Boron-site chromium in BN (boron nitride) (F-43m) (charge -1, spin 2, about Cs symmetry, nucleus: B with 4 N at 1.51 to 1.59 Å, 2.58 Å from the atom with the most spin, mean of 4 alike) was studied in HSE06 (remark: in a test radical the isotropic part was over 25% off the all-electron value), where its principal ¹¹B hyperfine value (smallest in size) equals 1.70 MHz, its principal ¹¹B hyperfine value (middle in size) equals 1.95 MHz, its principal ¹¹B hyperfine value (largest in size) equals 5.59 MHz and its core-polarization part of the isotropic ¹¹B hyperfine coupling equals -0.14 MHz.